GFN1-xTB (tight binding) gives Pd7Ge (space group Fm-3m) a bulk modulus B0 of 137 GPa.
PET-OMAD-S (machine-learned potential) predicts that Au4Ag2Bi3 (space group C2/m) (cell parameters taken from Au4Ag2In3) has a bulk modulus B0 of 145 GPa.
EAM (force field) gives TiTaMo5 (space group Fmm2) a bulk modulus B0 of 223 GPa.
DFT-r2SCAN gives MgTi2B6 (space group P6/mmm) a bulk modulus B0 of 222 GPa.
DFT-r2SCAN gives CoCuAs (space group F-43m) a bulk modulus B0 of 151 GPa.
SevenNet-0 (machine-learned potential) gives Zr3HfSb2As2 (space group P-6m2) a bulk modulus B0 of 96 GPa.
DFT (LDA) gives WFe2Ni (space group P4/mmm) (remark: doubtful) a bulk modulus B0 of 325 GPa.
MACE-MPA-0 (machine-learned potential) gives HfCo4Zn2Ge (space group P4/mmm) (cell parameters taken from HfRu4Zn2Ge) a bulk modulus B0 of 75 GPa.
DFT-HSE06 gives TaIr3Ga2 (space group P4/mmm) (P = 5 GPa) a bulk modulus B0 of 298 GPa.
DFT-r2SCAN predicts that Cd2SeTe (space group Pmn21) has a bulk modulus B0 of 46 GPa.
DFT-r2SCAN predicts that Nb3Ru4Ti (space group I4/mmm) has a bulk modulus B0 of 243 GPa.
DFT-PBEsol gives Cu8In3Sn (space group R3m) a bulk modulus B0 of 118 GPa.
SevenNet-l3i5 (machine-learned potential) gives Co4ZnSi3 (space group R3) a bulk modulus B0 of 201 GPa.
DFT-PBEsol predicts that FeAlGe (space group P4/nmm) has a bulk modulus B0 of 143 GPa.
rVV10 predicts that TaCoTe5 (space group Cmcm) has a bulk modulus B0 of 40 GPa.
DFT-r2SCAN predicts that CaNiSi2 (space group Cmcm) has a bulk modulus B0 of 102 GPa.
SevenNet-0 (machine-learned potential) predicts that Lu9ZnGa2 (space group Cmmm) (remark: doubtful: it relaxed to a cell whose proportions differ from the given one's by over 8%) has a bulk modulus B0 of 57 GPa.
MACE-MPA-0 (machine-learned potential) gives CsNa2As (space group Pmmn) a bulk modulus B0 of 14 GPa.
DFT-HSE06 gives ZrPtPb (space group F-43m) a bulk modulus B0 of 136 GPa.
MACE-MPA-0 (machine-learned potential) gives Pt3CuNi4 (space group Pmm2) a bulk modulus B0 of 211 GPa.
DFT-r2SCAN gives Ru3Pt2Ni (space group C2/m) a bulk modulus B0 of 292 GPa.
MACE-MPA-0 (machine-learned potential) predicts that RePd5 (space group Cmmm) has a bulk modulus B0 of 192 GPa.
DFT-PBEsol predicts that NbCd3 (space group Pm-3m) has a bulk modulus B0 of 112 GPa.
DFT (LDA) predicts that rock-salt GeS (space group Fm-3m) (at 2 GPa) (remark: doubtful) has a bulk modulus B0 of 85 GPa. Experimentally, GeS (alpha-SnS type, Pnma) at ambient pressure has a bulk modulus of 40.7 GPa.